First-principles data

At the r²SCAN+rVV10 with HSE06 band edges level, P-3m1 Rb2PtC2(10-10) on R3m Sb2TeSe2(0001) shows a valence-band edge of Rb₂PtC₂ above that of Sb₂TeSe₂ of 0.950 eV and a conduction-band edge of Rb₂PtC₂ above that of Sb₂TeSe₂ of 1.93 eV.

According to r²SCAN+rVV10 with HSE06 band edges, Li₂CeP₂(0001)/GaAs(111)B has a valence-band edge of Li₂CeP₂ above that of GaAs of -0.982 eV and a conduction-band edge of Li₂CeP₂ above that of GaAs of -0.853 eV.

At the r²SCAN+rVV10 with HSE06 band edges level, trigonal SiO₂(101̄0)/Si₂N₂O(110) shows a valence-band edge of SiO₂ above that of Si₂N₂O of -1.24 eV and a conduction-band edge of SiO₂ above that of Si₂N₂O of -0.0315 eV.

At the r²SCAN+rVV10 with HSE06 band edges level, RbTbSe₂(101̄4)/tetragonal BaTiO₃(210) (remark: 4f levels left out) shows a valence-band edge of RbTbSe₂ above that of BaTiO₃ of 2.11 eV and a conduction-band edge of RbTbSe₂ above that of BaTiO₃ of 1.37 eV.

According to r²SCAN+rVV10 with HSE06 band edges, SnS(100)/Ge(110), fit 2 has a valence-band edge of SnS above that of Ge of -0.641 eV and a conduction-band edge of SnS above that of Ge of -0.0832 eV.

According to r²SCAN+rVV10 with HSE06 band edges, t-ZrO₂(001)/RuAl₂(101) has a valence-band edge of ZrO₂ above that of RuAl₂ of -4.75 eV and a conduction-band edge of ZrO₂ above that of RuAl₂ of 0.350 eV.

At the r²SCAN+rVV10 with HSE06 band edges level, cubic ZnS(110)/YScO₃(100) shows a valence-band edge of ZnS above that of YScO₃ of 1.69 eV and a conduction-band edge of ZnS above that of YScO₃ of -1.21 eV.

According to r²SCAN+rVV10 with HSE06 band edges, P-31m PbSb2O6(10-11) on P3221 SiO2(10-10) has a valence-band edge of PbSb₂O₆ above that of SiO₂ of 1.41 eV and a conduction-band edge of PbSb₂O₆ above that of SiO₂ of -3.24 eV.

According to r²SCAN+rVV10 with HSE06 band edges, RbErO₂(0001)/TiO₂(100) [P4₂/mnm] (remark: 4f levels left out) has a valence-band edge of RbErO₂ above that of TiO₂ of 2.28 eV and a conduction-band edge of RbErO₂ above that of TiO₂ of 4.00 eV.

According to r²SCAN+rVV10 with HSE06 band edges, cubic ZnS(110)/BiAlO₃(112̄0) has a valence-band edge of ZnS above that of BiAlO₃ of 1.40 eV and a conduction-band edge of ZnS above that of BiAlO₃ of 1.12 eV.

According to r²SCAN+rVV10 with HSE06 band edges, Pb₃O₄(100)/SrCN₂(011̄2) has a valence-band edge of Pb₃O₄ above that of SrCN₂ of -0.537 eV and a conduction-band edge of Pb₃O₄ above that of SrCN₂ of -3.20 eV.

At the r²SCAN+rVV10 with HSE06 band edges level, I-42m Cu2CdSnS4(001) on P4/nmm AgLaOS(001) shows a valence-band edge of Cu₂CdSnS₄ above that of AgLaOS of 0.321 eV and a conduction-band edge of Cu₂CdSnS₄ above that of AgLaOS of -1.00 eV.